First-principles data

When Ni3Rh4Ir (C2/m) is calculated with r2SCAN, the field gradient Vzz (Ir) is -2.73 ×10²¹ V/m², the field gradient's asymmetry (Ir) is 0.71, the quadrupole coupling size (Ir) is 53.9 MHz and the highest NQR line (Ir) is 29.1 MHz.
When the Mo-Ir-Zn compound MoIr₂Zn₂ (#65) is calculated with r2SCAN, the field gradient Vzz (Mo) is 1.81 ×10²¹ V/m², the field gradient's asymmetry (Mo) is 0.53, the quadrupole coupling size (Mo) is 0.961 MHz, the highest NQR line (Mo) is 0.275 MHz, the field gradient Vzz (Ir) is 14.2 ×10²¹ V/m² and the field gradient's asymmetry (Ir) is 0.23.
We ran r2SCAN on the Sr-Sn compound Sr₃Sn₂ (#127) and found that its field gradient Vzz (Sn) is -14.7 ×10²¹ V/m² and its field gradient's asymmetry (Sn) is 0.76.
When cubic Laves phase Ir₂Pu is calculated with r2SCAN, the field gradient Vzz (Ir) is -24.8 ×10²¹ V/m², the field gradient's asymmetry (Ir) is 0.00, the quadrupole coupling size (Ir) is 489 MHz and the highest NQR line (Ir) is 245 MHz.